Calculated properties

α-cristobalite SiO2(101) surface with 4.9 single silanol groups per nm², band of the O-C stretch of CH2 bonded to C and O (mixed with the skeletal bend at CH2 bonded to C and O; rock of CH2 bonded to C and O; the lower in wavenumber of 2 such; one mode per cell) at the reacting site after the step O-HfCl3* + glycol → O-HfCl2(OCH2CH2OH)* + HCl (earlier: HfCl4 binds at O-H and loses Cl as HCl), 1.6 nm² cell by rev-vdW-DF2 (remark: such values missed their lab check in r2SCAN+rVV10; the product may have lower forms) => harmonic wavenumber 994 cm-1
bare Ir(111), band of the C-H stretch of CH bonded to two C and Ir (the lower in wavenumber of 2 such; one mode per cell) at the reacting site after the step RuCp2 → Ru(C5H5)* + C5H5*, 1.0 nm² cell by r2SCAN+rVV10 (remark: such values missed their lab check in r2SCAN+rVV10; the product may have lower forms) => harmonic wavenumber 3096 cm-1, anharmonic wavenumber (Morse estimate) 2964 cm-1, harmonic wavenumber with D in place of H 2282 cm-1
(10-10) surface of GaN with one NH2 group bonded to each outermost gallium and one hydrogen atom to each outermost nitrogen, band of the bend of NH bonded to three Ga (2 modes per cell) at the reacting site after the step N-H* + HfCl4 → N-HfCl3* + HCl, 1.0 nm² cell by PBEsol (remark: the product may have lower forms) => harmonic wavenumber (intensity-weighted mean) 967 cm-1
hafnium(IV) oxide [Pca2_1, #29], pair made of a C atom occupying an O lattice site and a Si atom occupying a Hf lattice site, charge +2, at a 4-fold site of O, C1 symmetry, local vibrational mode: the 2nd highest of 3 by HSE06 at r2SCAN's lattice (remark: its lab check passed, but had no case like this; the structure may be metastable in r2SCAN) => harmonic wavenumber (96-site cell, one k-point) 909 cm-1
(2×1)-O on Mo(110), 0.5 ML, threefold hollow adsorption, band of the antisymmetric N-H stretch of weakly hydrogen-bonded NH2 bonded to two Mo (one mode per cell) at the reacting site after the step NH3 → NH2* + H* (NH3 dissociates at a bond to H), 1.1 nm² cell by r2SCAN+rVV10 (remark: such values missed their lab check in r2SCAN+rVV10; the product may have lower forms) => harmonic wavenumber 3471 cm-1, harmonic wavenumber with D in place of H 2558 cm-1
β-Si3N4(0001) with 6.0 NH2 and 6.0 NH per nm², band of the scissor of NH2 bonded to Hf and Si (mixed with the scissor of NH2 bonded to Hf; 4 modes per cell) at the reacting site before the step N-HfCl2(NH2)* + NH3 → N-HfCl(NH2)2* + HCl (earlier: HfCl4 binds at N-H and loses Cl as HCl, then NH3 replaces the grafted group's Cl with NH2, releasing HCl), 1.5 nm² cell by rev-vdW-DF2 (remark: such values missed their lab check in r2SCAN+rVV10) => harmonic wavenumber (intensity-weighted mean) 1510 cm-1
amorphous InGaZnO4 with 6.9 OH per nm², band of the bend of OH bonded to Ga and W (the higher in wavenumber of 2 such; one mode per cell) at the reacting site after the step O-H* + WF6 → O-WF5* + HF, 1.2 nm² cell by rev-vdW-DF2 (remark: such values missed their lab check in r2SCAN+rVV10; one small patch, and a learned potential made the glass; the product may have lower forms) => harmonic wavenumber 917 cm-1
CuAu-type In0.5Ga0.5As, pair made of a Be atom occupying a Ga lattice site and a Si atom occupying an In lattice site, In and Ga in alternate (001) planes (the real alloy is mostly random), charge 0, C1 symmetry, local vibrational mode: the 2nd highest of 6 by PBEsol at r2SCAN's lattice => harmonic wavenumber (64-site cell, one k-point) 426 cm-1
hydroxylated α-Al2O3(0001) (15.3 bridging OH/nm²), band of the symmetric Al-C stretch of CH3 bonded to Al (3 modes per cell) at the reacting site after the step O-SiMe3* + Al2Me6 → O-Al2Me5* + SiMe4 (earlier: SiMe3(NMe2) binds at O-H and loses NMe2 as HNMe2), 1.4 nm² cell by r2SCAN+rVV10 (remark: such values missed their lab check in r2SCAN+rVV10; the product may have lower forms; less sure, as it couples to atoms that were held) => harmonic wavenumber (intensity-weighted mean) 520 cm-1, harmonic wavenumber with D in place of H 457 cm-1
Si(100)-(2×1) with 0.5 ML OH and 0.5 ML H (one of each on every dimer, OH all on one side of the row), band of the bend of OH bonded to Si (one mode per cell) at the reacting site after the step O-H* + Hf(NEtMe)4 → O-Hf(NEtMe)3* + HNEtMe, 1.2 nm² cell by r2SCAN+rVV10 (remark: the product may have lower forms) => harmonic wavenumber 1091 cm-1, harmonic wavenumber with D in place of H 784 cm-1
bare Ru(0001), band of the antisymmetric deformation of CH3 bonded to three Ru (2 modes per cell) at the reacting site after the step AlMe2(OiPr) → AlMe(OiPr)* + Me*, 1.0 nm² cell by rev-vdW-DF2 (remark: such values missed their lab check in r2SCAN+rVV10; the product may have lower forms) => harmonic wavenumber (intensity-weighted mean) 1268 cm-1
Ge(001)-2×1 surface without adsorbates, band of the Ge-Si stretch of SiH2 bonded to C and Ge (one mode per cell) at the reacting site after the step SiH3CH3(g) → SiH2CH3* + H* (at the two atoms of one dimer (bare Ge and bare Ge)), 2.6 nm² cell by PBEsol (remark: the product may have lower forms) => harmonic wavenumber 335 cm-1
hydroxyl-covered (0001) facet of hexagonal-phase La2O3 (10.0 OH/nm²), band of the symmetric La-O stretch of OH bonded to Hf and two La (mixed with the skeletal bend at Hf bonded to three Cl and three O; one mode per cell) at the reacting site before the step O-HfCl3* + H2O → O-HfCl2(OH)* + HCl (earlier: HfCl4 binds at O-H and loses Cl as HCl), 1.2 nm² cell by r2SCAN+rVV10 (remark: such values missed their lab check in r2SCAN+rVV10; one of several forms of this termination; less sure, as it couples to atoms that were held) => harmonic wavenumber 308 cm-1, harmonic wavenumber with D in place of H 300 cm-1